First-principles data

| compound | system | method | remark | result |
|---|---|---|---|---|
| hydroxylated m-ZrO2(-111) surface (4.5 bridging OH/nm²) | reaction SiMe2(NMe2)2 → SiMe2(NMe2)* + NMe2* (SiMe2(NMe2)2 = bis(dimethylamino)dimethylsilane), 1.33 nm² surface unit cell, gas-phase pressure of 10 Pa | transition-state theory on HSE06-D3(BJ)//r2SCAN+rVV10 | r2SCAN+rVV10 missed its lab check on sticking probabilities; a lower path may exist; includes a rearrangement of the surface; with estimated vibrations | common logarithm of the forward reaction rate coefficient (per second, from the adsorbed state) at 250 °C -3.2 |
| freestanding (001)-oriented HfO2 thin film 8 cation layers thick, cut from the ferroelectric orthorhombic Pca2_1 phase | polarized along c, with F⁻ adsorbates on the positive surface and fluorine substituted for oxygen on the negative, each at a coverage of 1 per 26 Å² | HSE06 on r2SCAN+rVV10 geometries | not checked against measurements; the k-mesh can miss a band edge | ionization energy (IE) of the surface toward which the polarization points 7.48 eV; ionisation energy at the polarisation's negative face 8.15 eV; electron affinity (EA) on the face with positive polarisation charge 2.18 eV; electron affinity (negative polarization face) 2.85 eV; computed E_g (counting any surface states) 5.30 eV |